Computed values

Task: estimate the Boltzmann equation in r2SCAN+rVV10 result for Ga₂BiAs (gallium bismuth arsenide) (I4̄2d, No. 122) (remark: without scattering by electrons).
Answer: ratio of the best direction's lattice thermal conductivity to the worst's at 300 K by the Boltzmann equation in r2SCAN 1.11, lattice thermal conductivity in its worst direction at 300 K by the Boltzmann equation in r2SCAN 10.29 W/(m K) and mean lattice thermal conductivity in r2SCAN with dispersion forces at 300 K 11.05 W/(m K)

Q: What does Boltzmann equation in r2SCAN give for Mg₁₄CdZnO₁₆ (magnesium cadmium zinc oxide) (P4/mmm, No. 123)?
A: The ratio of the best direction's lattice thermal conductivity to the worst's at 300 K by the Boltzmann equation in r2SCAN is 1.03, the lattice thermal conductivity in its worst direction at 300 K by the Boltzmann equation in r2SCAN is 15.61 W/(m K), the mean width of the phonons, as a share of their frequency, at 300 K by the Boltzmann equation in r2SCAN is 1.27 % and the mean lattice thermal conductivity in r2SCAN at 300 K is 15.8 W/(m K).

Task: estimate the Boltzmann equation in r2SCAN result for GaAl₇N₈ (gallium aluminum nitride) (Cm, No. 8).
Answer: ratio of the best direction's lattice thermal conductivity to the worst's at 300 K by the Boltzmann equation in r2SCAN 1.18, lattice thermal conductivity in its worst direction at 300 K by the Boltzmann equation in r2SCAN 124.74 W/(m K), mean width of the phonons, as a share of their frequency, at 300 K by the Boltzmann equation in r2SCAN 0.20 % and mean lattice thermal conductivity in r2SCAN at 300 K 139.08 W/(m K)

Task: estimate the Boltzmann equation in r2SCAN result for La₂CF (R3̄m, No. 166) (remark: without scattering by electrons; metallic, and in good metals electrons carry most of the heat; the lattice part leaves out scattering by electrons, so may be too high).
Answer: ratio of the best direction's lattice thermal conductivity to the worst's at 300 K by the Boltzmann equation in r2SCAN 3.96, lattice thermal conductivity in its worst direction at 300 K by the Boltzmann equation in r2SCAN 1.69 W/(m K) and mean lattice thermal conductivity in r2SCAN at 300 K 5.01 W/(m K)

Q: What does Boltzmann equation in r2SCAN+rVV10 give for CuCd₂GaTe₄ (copper cadmium gallium telluride) (I4̄2m, No. 121)?
A: The ratio of the best direction's lattice thermal conductivity to the worst's at 300 K by the Boltzmann equation in r2SCAN is 1.21, the lattice thermal conductivity in its worst direction at 300 K by the Boltzmann equation in r2SCAN is 3.76 W/(m K), the mean width of the phonons, as a share of their frequency, in r2SCAN with dispersion forces at 300 K is 1.8 % and the mean lattice thermal conductivity at 300 K by the Boltzmann equation in r2SCAN is 4.28 W/(m K).

Q: What does Boltzmann equation in r2SCAN give for BaW₄O₁₂ (barium tungsten oxide) (Im3̄m, No. 229) (remark: without scattering by electrons; metallic, and in good metals electrons carry most of the heat; the lattice part leaves out scattering by electrons, so may be too high)?
A: The ratio of the best direction's lattice thermal conductivity to the worst's at 300 K by the Boltzmann equation in r2SCAN is 1.00, the lattice thermal conductivity in r2SCAN at 300 K in the worst direction is 18.34 W/(m K) and the mean lattice thermal conductivity at 300 K by the Boltzmann equation in r2SCAN is 18.34 W/(m K).

Task: estimate the Boltzmann equation in r2SCAN result for YMg₂Cr₃S₈ (yttrium magnesium chromium sulfide) (R3̄m, No. 166) (remark: without scattering by spins).
Answer: ratio of the best direction's lattice thermal conductivity to the worst's at 300 K by the Boltzmann equation in r2SCAN 1.09, lattice thermal conductivity in its worst direction at 300 K by the Boltzmann equation in r2SCAN 11.24 W/(m K) and mean lattice thermal conductivity in r2SCAN at 300 K 11.59 W/(m K)

Q: What does Boltzmann equation in r2SCAN give for Th₂C₂Te (C2/c, No. 15) (remark: without scattering by electrons; metallic, and in good metals electrons carry most of the heat; the lattice part leaves out scattering by electrons, so may be too high)?
A: The ratio of the best direction's lattice thermal conductivity to the worst's at 300 K by the Boltzmann equation in r2SCAN is 1.27, the lattice thermal conductivity in its worst direction at 300 K by the Boltzmann equation in r2SCAN is 4.76 W/(m K) and the mean lattice thermal conductivity in r2SCAN at 300 K is 5.58 W/(m K).

Q: What does Boltzmann equation in r2SCAN give for AgCuZnSnTe4 (I-4) (remark: without scattering by electrons)?
A: The ratio of the best direction's lattice thermal conductivity to the worst's at 300 K by the Boltzmann equation in r2SCAN is 1.20, the lattice thermal conductivity in its worst direction at 300 K by the Boltzmann equation in r2SCAN is 3.04 W/(m K) and the mean lattice thermal conductivity at 300 K by the Boltzmann equation in r2SCAN is 3.45 W/(m K).

Task: estimate the Boltzmann equation in r2SCAN+rVV10 result for CdIn₄Sb₄Se (R3m, No. 160) (remark: without scattering by electrons).
Answer: ratio of the best direction's lattice thermal conductivity to the worst's at 300 K by the Boltzmann equation in r2SCAN 1.12, lattice thermal conductivity in its worst direction at 300 K by the Boltzmann equation in r2SCAN 6.10 W/(m K) and mean lattice thermal conductivity at 300 K by the Boltzmann equation in r2SCAN 6.58 W/(m K)

Task: estimate the Boltzmann equation in r2SCAN+rVV10 result for CuGa₂AsTe₂ (I4̄m2, No. 119).
Answer: ratio of the best direction's lattice thermal conductivity to the worst's at 300 K by the Boltzmann equation in r2SCAN 1.62, lattice thermal conductivity in its worst direction at 300 K by the Boltzmann equation in r2SCAN 9.88 W/(m K), mean width of the phonons, as a share of their frequency, in r2SCAN with dispersion forces at 300 K 0.7 % and mean lattice thermal conductivity at 300 K by the Boltzmann equation in r2SCAN 13.97 W/(m K)

Q: What does Boltzmann equation in r2SCAN give for YAl7N8 (Cm)?
A: The ratio of the best direction's lattice thermal conductivity to the worst's at 300 K by the Boltzmann equation in r2SCAN is 1.10, the lattice thermal conductivity in its worst direction at 300 K by the Boltzmann equation in r2SCAN is 39.14 W/(m K), the mean width of the phonons, as a share of their frequency, at 300 K by the Boltzmann equation in r2SCAN is 0.40 % and the mean lattice thermal conductivity in r2SCAN at 300 K is 41.0 W/(m K).